sapphire (Al2O3), Ca-Mg pair (CaAl–MgAl), lowest-energy configuration for each charge state / DFT (r2SCAN) (remark: the supercell may bias an open shell's anisotropy; not checked against measurements) / strain derivative of the defect formation energy, dE_f/dε, for biaxial tension in the (001) plane, q = -1, E_F at the VBM: -554 meV/% / strain derivative of the defect formation energy for uniaxial stress along [100] (tensile strain positive), charge state -1, E_F at the VBM, minimum over defect orientations: -236 meV/% / max. dE_f/dε over orientations (uniaxial stress ∥ [100], tensile ε > 0, q = -1, E_F = E_VBM): -169 meV/%
quartz (SiO2) (space group #154), C-Ga pair (CSi–GaSi), lowest-energy configuration for each charge state / DFT (r2SCAN) (remark: the supercell may bias an open shell's anisotropy; not checked against measurements) / strain derivative of the formation energy in charge state 0 under tensile biaxial strain in the (001) plane: 5 meV/% / lowest slope of formation energy vs. tensile strain among defect orientations, uniaxial stress along [100], charge 0: -35 meV/% / strain derivative of the defect formation energy for uniaxial stress along [100] (tensile strain positive), charge state 0, maximum over defect orientations: 71 meV/%
monoclinic ZrO2, Nb-H pair (Nb_Zr–H_i), lowest-energy configuration for each charge state / hybrid DFT (HSE06) (remark: the supercell may bias an open shell's anisotropy; not checked against measurements) / strain derivative of the defect formation energy, dE_f/dε, for biaxial tension in the (001) plane, q = +1, E_F at the VBM: 11 meV/% / formation energy change per unit tensile strain under [100] uniaxial stress, q = +1, E_F at the valence band maximum: 25 meV/%
MgO, Ga-vacancy pair (GaMg–VMg), lowest-energy configuration for each charge state / hybrid DFT (HSE06) (remark: the supercell may bias an open shell's anisotropy; not checked against measurements) / biaxial strain coefficient of the defect formation energy ((001) plane, tensile positive), lowest value over all orientations, charge state 0: -23 meV/% / max. slope of formation energy vs. (001) biaxial tensile strain across orientational variants of the defect, charge 0: 19 meV/% / lowest slope of formation energy vs. tensile strain among defect orientations, uniaxial stress along [110], charge 0: -11 meV/% / strain derivative of the defect formation energy for uniaxial stress along [110] (tensile strain positive), charge state 0, maximum over defect orientations: 22 meV/%
monoclinic HfO2 (space group #14), In-Nb pair (InHf–NbHf), lowest-energy configuration for each charge state / hybrid DFT (HSE06) (remark: the supercell may bias an open shell's anisotropy; not checked against measurements) / strain derivative of the defect formation energy, dE_f/dε, for biaxial tension in the (001) plane, q = -1, E_F at the VBM: -36 meV/% / formation energy change per unit tensile strain under [100] uniaxial stress, q = -1, E_F at the valence band maximum: -43 meV/%
tetragonal GeO2, Cr substitutional on Ge (CrGe), lowest-energy configuration for each charge state / hybrid DFT (HSE06) (remark: the supercell may bias an open shell's anisotropy; not checked against measurements) / strain derivative of the defect formation energy, dE_f/dε, for biaxial tension in the (001) plane, q = -1, E_F at the VBM: -45 meV/% / formation energy change per unit tensile strain under [100] uniaxial stress, q = -1, E_F at the valence band maximum: -12 meV/%
rhombohedral LaAlO3 (space group R-3c), Mg on Al's site next to interstitial H, in its lowest form at each charge / HSEsol (remark: rough, as the host's stress is far from linear; the supercell may bias an open shell's anisotropy; not checked against measurements) / strain derivative of the defect formation energy, dE_f/dε, for biaxial tension in the (001) plane, q = +1, E_F at the VBM: -292 meV/% / strain derivative of the defect formation energy for uniaxial stress along [100] (tensile strain positive), charge state +1, E_F at the VBM, minimum over defect orientations: -79 meV/% / max. dE_f/dε over orientations (uniaxial stress ∥ [100], tensile ε > 0, q = +1, E_F = E_VBM): -9 meV/%
β-Ga2O3 (space group #12), Be-Zn pair (BeGa–ZnGa), lowest-energy configuration for each charge state / hybrid DFT (HSE06) (remark: the supercell may bias an open shell's anisotropy; not checked against measurements) / strain derivative of the defect formation energy, dE_f/dε, for biaxial tension in the (001) plane, q = -1, E_F at the VBM: 63 meV/% / formation energy change per unit tensile strain under [100] uniaxial stress, q = -1, E_F at the valence band maximum: 2 meV/%
HfZrO4 (space group #7), F-Ti pair (FO–TiHf), alloy with ordered site occupancies, energetically preferred defect structure taken separately for each charge / DFT (r2SCAN) (remark: the supercell may bias an open shell's anisotropy; not checked against measurements) / strain derivative of the formation energy in charge state 0 under tensile biaxial strain in the (001) plane: 36 meV/% / ∂E_form/∂ε for [100] uniaxial loading with free lateral relaxation, tensile strain positive, charge 0: 14 meV/%